{"formula": "AgZrF6", "sg": "P-1", "xc": "r2SCAN shifted to the HSE06 gap", "absorption threshold for vertical transitions at α = 1 μm⁻¹ [eV]": 2.99, "computed onset energy in excess of the band gap Eg [eV]": 0.04, "absorption threshold for vertical transitions at α = 10 μm⁻¹ [eV]": 3.45, "α_dir(589 nm) [per μm]": 0.00, "ideal PCE at 0.5 μm absorber thickness (direct transitions only) [%]": 2.8}
{"formula": "C12H19Cl3N2O", "sg": "P1", "xc": "r2SCAN+rVV10 shifted to the HSE06 gap", "absorption threshold for vertical transitions at α = 1 μm⁻¹ [eV]": 4.64, "computed onset energy in excess of the band gap Eg [eV]": 0.01, "absorption threshold for vertical transitions at α = 10 μm⁻¹ [eV]": 4.70, "α_dir(589 nm) [per μm]": 0.00, "ideal PCE at 0.5 μm absorber thickness (direct transitions only) [%]": 0.0}